First-principles data

With DFT (PBEsol), we obtain for monoclinic F8 Sr1 Y2 (C2/m, no. 12) a one-third of the trace of the high-frequency dielectric tensor of 2.569 and an isotropically averaged refractive index n(λ → ∞) of 1.603.
With r²SCAN+D4, we obtain for trigonal Cd3 S3 Se1 Zn1 (P3m1, no. 156) (at 1 GPa) (remark: doubtful) a one-third of the trace of the high-frequency dielectric tensor of 5.690 and an isotropically averaged refractive index n(λ → ∞) of 2.385.
With r²SCAN+D3(BJ), we obtain for monoclinic Ag1 Ge2 H6 Na1 (Pm, no. 6) a one-third of the trace of the high-frequency dielectric tensor of 4.337 and an isotropically averaged refractive index n(λ → ∞) of 2.082.
Calculations on Rb3TlSi2Se6 (P1) with DFT (PBEsol) yield a one-third of the trace of the high-frequency dielectric tensor of 4.910 and an isotropically averaged refractive index n(λ → ∞) of 2.216.
Calculations on monoclinic Ag1 Se4 Sr2 Y1 (P2/m, no. 10) with r²SCAN+D3(BJ) yield a one-third of the trace of the high-frequency dielectric tensor of 6.048 and an isotropically averaged refractive index n(λ → ∞) of 2.459.
With AM05, we obtain for Ba2AlNbO6 (Fm-3m) a one-third of the trace of the high-frequency dielectric tensor of 4.982, an isotropically averaged refractive index n(λ → ∞) of 2.232 and an optical birefringence (extraordinary minus ordinary) of 0.000.
Calculations on tetragonal Br1 Cl3 F4 Rb2 Sc2 (I4mm, no. 107) with DFT (PBEsol) yield a one-third of the trace of the high-frequency dielectric tensor of 2.818, an isotropically averaged refractive index n(λ → ∞) of 1.679 and an optical birefringence (extraordinary minus ordinary) of 0.160.
With EV93, we obtain for cubic Cl6 Fr1 Rb1 Ti1 (F-43m, no. 216) (on the lattice of FrCsTiCl6) a one-third of the trace of the high-frequency dielectric tensor of 2.879, an isotropically averaged refractive index n(λ → ∞) of 1.697 and an optical birefringence (extraordinary minus ordinary) of 0.000.
With GAM, we obtain for tetragonal Be4 Hg1 S5 (I-4m2, no. 119) (-2% uniaxial strain along [110]) a one-third of the trace of the high-frequency dielectric tensor of 5.687 and an isotropically averaged refractive index n(λ → ∞) of 2.385.
Calculations on orthorhombic Ba2 C3 (Pnnm, no. 58) with DFT (PBEsol) (remark: doubtful) yield a one-third of the trace of the high-frequency dielectric tensor of 7.434 and an isotropically averaged refractive index n(λ → ∞) of 2.727.
Calculations on orthorhombic In1 K1 S3 (Cmc2₁, no. 36) with DFT (PBEsol) (remark: doubtful) yield a one-third of the trace of the high-frequency dielectric tensor of 9.771 and an isotropically averaged refractive index n(λ → ∞) of 3.126.
Calculations on monoclinic Mg1 Se7 Y4 (Cm, no. 8) (+3% uniaxial strain along [010]) with DFT (PBEsol) (remark: doubtful) yield a one-third of the trace of the high-frequency dielectric tensor of 8.567 and an isotropically averaged refractive index n(λ → ∞) of 2.927.